DFT results

[r2SCAN] FeRe₂Mo₄Ta₃ in P4/mmm: compression modulus = 259 GPa